hybrid DFT (HSE06) gives a Si vacancy with added 4 H near the interface of nitrided SiO2 on 4H-SiC(11-20) (4H-SiC side, 2.2 Å from interface no. 1) (remark: one site in one model; the defect moves or rebonds away from this site; includes a wider rearrangement of the stack; not checked against measurements) a binding energy (positive if bound) relative to 4 free H atoms (charge +1 before and after) of 13.57 eV, a binding energy (positive if bound) relative to 4 free H atoms (charge 0 before and after) of 15.84 eV and a binding energy (positive if bound) relative to 4 free H atoms (Fermi level at mid-gap of 4H-SiC) of 15.65 eV.

hybrid DFT (HSE06) predicts that a Si vacancy with added 4 H near the interface of SiO2 on Si(001) (model 3) (3.4 Å into the Si from interface 1) (remark: one site in one model; includes a wider rearrangement of the stack; not checked against measurements) has a binding energy (positive if bound) relative to 4 free H atoms (Fermi level at the CBM of Si) of 11.60 eV.